## the reaction SiH3Cl* → SiH2Cl* + H* on Si-terminated NbSi2(10-12) precovered with 7.8 CH3O per nm², 1.53 nm² cell
rev-vdW-DF2 results
remark: this method missed its lab check on clean surfaces' barriers; the surface itself rearranges; an adsorbed state may be short-lived; it may split as it lands; the layer rearranges into a higher form than its reference, and a lower one may exist; the barrier may be far too high, as the top wasn't joined to the reactant; no saddle, as the path falls straight to the products
maximum energy along the proposed reaction path, relative to the adsorbed reactant: 0.81 eV

## H interstitial in amorphous In-Hf-Zn-O (In:Hf:Zn = 3:1:2), 145-atom supercell, sample 5
HSE06 (relaxed in HSE06) + transition-state theory with r2SCAN prefactors results
remark: a learned potential made the glass; the activation energy is too high, to judge by measurements on In-Ga-Zn oxides
Arrhenius activation energy of the defect diffusivity (q = +1, 100–400 °C): 1.22 eV
lg(D0 / cm² s⁻¹), charge state +1, Arrhenius fit over 100–400 °C: -1.9

## wet-chemical oxidation of the Ge-Ge bond in the germanium model cluster GeH(GeH₃)(OH)-GeH₃ by aqueous H₂O₂ containing NH₃, extra explicit H2O: 3, etchant: 1 M and preassociated, oxidation: single-step
ωB97M-V/C-PCM//B3LYP-D4 results
remark: this method missed its lab check; the change with temperature is unreliable; ωB97M-V's barriers for Ge and SiGe are far above those from measured etch rates
decadic logarithm of the Eyring–Polanyi rate per bond in s⁻¹ at 80 °C with the pre-formed etchant complex at 1 mol dm⁻³: -4.8

## gaseous AlMe2(SiH3), name: dimethyl(silyl)aluminium
binary-encounter-Bethe (BEB) theory on G0W0 levels//ωB97X-D3(BJ) results
remark: not checked against measurements
total electron-impact ionization cross section at 10 eV: 0.114 Å²
total electron-impact ionization cross section at 12 eV: 0.761 Å²
total electron-impact ionization cross section at 15 eV: 2.80 Å²
total electron-impact ionization cross section at 20 eV: 6.70 Å²
total electron-impact ionization cross section at 30 eV: 11.6 Å²
total electron-impact ionization cross section at 50 eV: 14.7 Å²

## gas-phase conversion of RhF₆ to Rh(CH₃O)F₅ via protonolysis by CH₃OH with release of HF
ωB97M-V//ωB97X-D3(BJ) results
remark: a structure keeps a stray imaginary mode
Eckart κ for the highest-lying transition state (quartet path) at 100 °C: 1
Eckart κ for the highest-lying transition state (quartet path) at 200 °C: 1
Eckart κ for the highest-lying transition state (quartet path) at 300 °C: 1
Eckart κ for the highest-lying transition state (quartet path) at 400 °C: 1

## single Co atom adsorbed on a pseudomorphic W bilayer on Mo(110)
RPBE results
remark: the same calculation in r2SCAN+rVV10 missed its lab check on metal adatoms; functionals disagree on its spin; the added element's arrangement is assumed
adatom adsorption energy E_ads (gas-phase atom as zero, negative if bound): -4.180 eV

## As vacancy near the interface of pseudomorphic In₀.₅Ga₀.₅P on GaAs(001), 4.9 Å into the GaAs from interface 1, site bonded to 4 Ga
HISS results
remark: one site in one model; the defect moves or rebonds away from this site; not converged with the cell's size; the same calculation in HSE06 missed its lab check
-1/-3 trap level above the GaAs valence band edge: 1.03 eV

## MgZnO2 (Pmc21) with In on 6.25% of the Mg sites (1.3×10²¹ cm⁻³), ordered alloy, periodic array of neutral dopants, at the undoped r2SCAN lattice, no spin-orbit coupling
DFT (r2SCAN) results
remark: the same calculation in HSE06 missed its lab check; the Fermi level is uncertain
Fermi level position above the VBM: 3.376 eV
increase in the optical gap ΔEg,opt: 0.731 eV

## the reaction AlH(hfac)* → AlH* + hfac* on Al/Cu-terminated θ-CuAl2(101), hfac: hexafluoroacetylacetonate
rev-vdW-DF2 results
remark: the saddle has no imaginary mode on a rigid slab
d(Al–O) at the transition state for the bond being cleaved: 2.72 Å
transition-state net Bader charge of the adsorbate: -1.74 e
ZPE correction to the forward barrier: -0.07 eV

## EtOH adsorbed on amorphous Ta2O5 with 4.7 OH per nm², adsorbed as the whole molecule, 0.79 per square nanometre
r2SCAN+rVV10 results
remark: one small patch, and a learned potential made the glass; the surface is metastable, as it has a lower form
shortest O-Ta bond length between adsorbate and surface: 2.25 Å
maximum adsorption-induced C–O bond length change: 0.032 Å
maximum adsorption-induced C–H bond length change: -0.012 Å
maximum adsorption-induced O–H bond length change: 0.011 Å

## diamond-cubic Ge, N_Ge-C_Ge pair, global-minimum configuration found for each charge state
hybrid DFT (HSE06) results
algebraically smallest eigenvalue of Pij, the elastic dipole tensor, in the -1 charge state with EF at the valence-band edge (positive if the crystal expands): -26.0 eV
middle of the three eigenvalues of the elastic dipole P, charge state q = -1, Fermi level pinned at the VBM, P > 0 for expansion: -26.0 eV
highest elastic dipole principal value for the defect with charge -1, Fermi level at the top of the valence band (expansion positive): 0.7 eV

## α-cristobalite SiO2(101) with 4.9 single silanols per nm², C atom (in C10H10O3Sc; bonded to H, O and 2 C; one of 2 alike) of the adsorbed product of the step O-Sc(C5H5)2* + O3 → O-Sc(C5H5)(C5H5O3)* (earlier: ScCp3 binds at O-H and loses Cp as CpH), coverage 0.61 per nm²
r2SCAN ΔSCF on r2SCAN+rVV10 geometries results
remark: its lab check passed, but had no case like this; the product may have lower forms
C 1s binding energy (referenced to the vacuum level of the adsorbate-free surface, calibrated to one measured line): 291.67 eV

## gas-phase conversion of TaF₄I to TaF₃I₂ via protonolysis by HI with release of HF
transition-state theory with Eckart tunneling on ωB97M-V//ωB97X-D3(BJ) results
remark: this method missed its lab check on rates
log₁₀ of the second-order rate constant (cm³ molecule⁻¹ s⁻¹) in the infinite-pressure limit at 100 °C: -19.7
log₁₀ of the second-order rate constant (cm³ molecule⁻¹ s⁻¹) in the infinite-pressure limit at 200 °C: -18.5
log₁₀ of the second-order rate constant (cm³ molecule⁻¹ s⁻¹) in the infinite-pressure limit at 300 °C: -17.6
log₁₀ of the second-order rate constant (cm³ molecule⁻¹ s⁻¹) in the infinite-pressure limit at 400 °C: -17.0

## wurtzite AlN (space group P63mc), Pd on Al's site, charge -3, no free-carrier scattering, 1e20 defects/cm³, 300 K, relaxation-time approximation
r2SCAN + T-matrix and Boltzmann transport results
remark: this method missed its lab check on dopants that give free carriers; the defect's scattering is probably a little low
phonon frequency at 50% cumulative lattice thermal conductivity: 5.0 THz
phonon MFP at 50% thermal conductivity accumulation: 74 nm

## Zn-on-Hf substitutional defect near the amorphous HfO₂/amorphous In₃GaZn₂O₈ heterointerface, z = 0.1 Å into a-In₃GaZn₂O₈ (z = 0 at interface 1), bonding neighbors: 6 O
DFT (r2SCAN) results
remark: one site in one model; involves a charge at which the stack's own anions bond to each other; the same calculation in HSE06 missed its lab check
U_eff (q = -1): -0.35 eV

## W at the Rh(111)/bilayer graphene coincidence interface, most compressed Rh lattice site, one substitutional solute per 0.81 nm² of interface, 13:16 surface-cell coincidence, 13.9° rotation between lattices, graphene strain -1.6% / -1.6%
r2SCAN+rVV10 results
remark: not checked against measurements; an idealized interface, with no sites tried inside the graphene
segregation energy from substitutional solution in bulk rhodium (negative when the solute is bound): -0.40 eV